First-principles data

| Formula | Theory | Remark | Result |
|---|---|---|---|
| Mg3Sb2 (10-11) (P-3m1)/Rb2S (111) (Fm-3m) heterojunction | r2SCAN+rVV10 with HSE06 band edges | - | band offset VBM(Mg3Sb2) − VBM(Rb2S) 1.61 eV; band offset CBM(Mg3Sb2) − CBM(Rb2S) -0.83 eV |
| Ca2PI (10-14) (R-3m)/SrTiO3 (100) (Pm-3m) heterojunction | r2SCAN+rVV10 with HSE06 band edges | - | band offset VBM(Ca2PI) − VBM(SrTiO3) 2.54 eV; band offset CBM(Ca2PI) − CBM(SrTiO3) 1.53 eV |
| LaYO3 (100) (Pnma)/Ar (110) (Fm-3m) heterojunction | r2SCAN+rVV10 with HSE06 band edges | - | band offset VBM(LaYO3) − VBM(Ar) 4.87 eV; band offset CBM(LaYO3) − CBM(Ar) 0.81 eV |
| Pna21 CdP2(100) on Pbcn Rh2O3(100) | r2SCAN+rVV10 with HSE06 band edges | - | band offset VBM(CdP2) − VBM(Rh2O3) 0.10 eV; band offset CBM(CdP2) − CBM(Rh2O3) -0.34 eV |
| InGaSb2 (100) (P-4m2) [zincblende (110)]/HgCdTe2 (112) (P-4m2) [zincblende (110)] heterojunction, fit 4 | hybrid DFT (HSE06) | not checked against measurements | band offset VBM(InGaSb2) − VBM(HgCdTe2) 0.46 eV; band offset CBM(InGaSb2) − CBM(HgCdTe2) 0.12 eV |
| AgCd2GaS4 (110) (Pmn21)/ZrS2 (0001) (P-3m1) heterojunction | r2SCAN+rVV10 with HSE06 band edges | - | band offset VBM(AgCd2GaS4) − VBM(ZrS2) 0.47 eV; band offset CBM(AgCd2GaS4) − CBM(ZrS2) 1.02 eV |
| AuBr (001) (P42/ncm)/Ag3PO4 (100) (P-43n) heterojunction | r2SCAN+rVV10 with HSE06 band edges | - | band offset VBM(AuBr) − VBM(Ag3PO4) 0.07 eV; band offset CBM(AuBr) − CBM(Ag3PO4) 0.81 eV |
| BeTe (110) (F-43m)/InGaP2 (100) (P-4m2) [zincblende (110)] heterojunction, fit 2 | r2SCAN+rVV10 with HSE06 band edges | not checked against measurements | band offset VBM(BeTe) − VBM(InGaP2) 0.09 eV; band offset CBM(BeTe) − CBM(InGaP2) 0.69 eV |
| Na2S5 (110) (Pnma)/AlInAs2 (112) (P-4m2) [zincblende (110)] heterojunction | r2SCAN+rVV10 with HSE06 band edges | - | band offset VBM(Na2S5) − VBM(AlInAs2) -1.06 eV; band offset CBM(Na2S5) − CBM(AlInAs2) 0.32 eV |
| Cmm2 V2MoO8(010) on R3m MoS2(0001) | r2SCAN+rVV10 with HSE06 band edges | - | band offset VBM(V2MoO8) − VBM(MoS2) -1.97 eV; band offset CBM(V2MoO8) − CBM(MoS2) -1.43 eV |
| Cmc21 BaMgF4(010) on P-4m2 AlInP2(100) [zincblende (110)] | r2SCAN+rVV10 with HSE06 band edges | - | band offset VBM(BaMgF4) − VBM(AlInP2) -6.13 eV; band offset CBM(BaMgF4) − CBM(AlInP2) 1.15 eV |
| In6S7 (001) (P21/m)/MgB4 (100) (Pnma) heterojunction | r2SCAN+rVV10 with HSE06 band edges | - | band offset VBM(In6S7) − VBM(MgB4) -1.13 eV; band offset CBM(In6S7) − CBM(MgB4) -1.10 eV |